Calculated properties

With r2SCAN, we obtain for NaLi2CoH6 [P-3m1] a hole mass (in the ab plane) of 23 m_e.
Calculations on MoN2F5 [Immm] with r2SCAN+U+rVV10 yield a hole mass (along c) of 13 m_e, a hole mass (along b) of 18 m_e and a hole mass (along a) of 43 m_e.
With r2SCAN+rVV10, we obtain for Ag2WSe4 [I-42m] a hole mass (in the ab plane) of 0.75 m_e and a hole mass (along c) of 22 m_e.
With r2SCAN+U, we obtain for Ba2CuMnAl2F14 [C2/c] a hole mass (along b) of 26 m_e.
With r2SCAN, we obtain for Cs2PdTeO6 [P-3m1] a hole mass (in the ab plane) of 25 m_e and a hole mass (along c) of 3.7 m_e.
With r2SCAN+rVV10, we obtain for Rb2Pb3Br8 [C2/m] a hole mass (along b) of 2.9 m_e, a hole mass (at 7° from a) of 3.7 m_e and a hole mass (at 7° from the normal to the ab plane) of 4.7 m_e.
Calculations on silver zinc phosphate [P2_1] with r2SCAN yield a hole mass (along b) of 6.7 m_e and a hole mass (at 23° from [10−1]) of 14 m_e.
With r2SCAN+rVV10, we obtain for Ag2P2O5F2 [C2/c] a hole mass (at 15° from c) of 2.2 m_e, a hole mass (at 15° from the normal to the bc plane) of 12 m_e and a hole mass (along b) of 34 m_e.
With r2SCAN, we obtain for Ba2HIO6 [Cm] a hole mass (at 3° from the normal to the ab plane) of 3.4 m_e, a hole mass (along b) of 3.7 m_e and a hole mass (at 3° from a) of 22 m_e.
With r2SCAN, we obtain for CaCeN2 [R-3m] a hole mass (in the ab plane) of 1.2 m_e and a hole mass (along c) of 4.0 m_e.
With r2SCAN+rVV10, we obtain for C26H28O2S4 [P-1] a hole mass (at 5° from b) of 0.54 m_e and a hole mass (at 2° from a) of 5.5 m_e.
With r2SCAN+rVV10, we obtain for C12H6N4O2S [P-1] a hole mass (at 13° from the normal to the ab plane) of 5.6 m_e, a hole mass (at 25° from the normal to the bc plane) of 12 m_e and a hole mass (at 14° from [110]) of 20 m_e.